Task: estimate the hybrid DFT (HSE06) result for substitutional cobalt on the zirconium site in m-ZrO$_{2}$ (charge -2, spin 3/2, about C1 symmetry, nucleus: Co with 6 O at 2.06 to 2.32 Å, part of the defect and with the most spin) (remark: not checked against measurements).
Answer: quadrupole coupling eQVzz/h of ⁵⁹Co 62.7 MHz and field-gradient asymmetry η 0.82

Task: estimate the DD-PBE0 on HSE06 geometries result for Co on Al's site in wurtzite AlN in P63mc (charge -1, spin 3/2, about C3v symmetry, nucleus: Co with 4 N at 2.02 to 2.03 Å, part of the defect and with the most spin) (remark: not checked against measurements).
Answer: quadrupole coupling eQVzz/h of ⁵⁹Co -6.32 MHz

Q: What does PBEsol on HSE06 geometries give for Co on Si's site in zinc-blende SiGe in F-43m (an ordered alloy, charge 0, spin 1/2, about C3v symmetry, nucleus: Co with 4 Ge at 2.35 to 2.40 Å, part of the defect and with the most spin) (remark: not checked against measurements; another electronic state than HSE06's; may be spin-contaminated)?
A: The quadrupole coupling eQVzz/h of ⁵⁹Co is -54.4 MHz.

Q: What does hybrid DFT (HSE06) give for a substitutional cobalt impurity in C in Fd$\bar{3}$m, cubic (charge 0, spin 1/2, about C2v symmetry, nucleus: Co with 4 C at 1.73 to 1.75 Å, part of the defect and with the most spin) (remark: not checked against measurements)?
A: The quadrupole coupling eQVzz/h of ⁵⁹Co is -164 MHz and the field-gradient asymmetry η is 0.27.